Crystal & Case & Method & Remark & Harmonic vibrational frequency (intensity-weighted average) [cm^-1] \\
\hline
α-cristobalite SiO2(101) with 4.9 single silanols per nm² & band of the rock of CH3 bonded to Si (mixed with the antisymmetric Si-C stretch of CH3 bonded to Si; the 2nd highest in wavenumber of 3 such; 2 modes per cell) at the reacting site before the step O-SiMe3* + MoO2Cl2 → O-MoO2Cl* + SiMe3Cl (earlier: SiMe3(NMe2) binds at O-H and loses NMe2 as HNMe2), 1.6 nm² cell & DFT (PBEsol) & such values missed their lab check in r2SCAN+rVV10 & 740 \\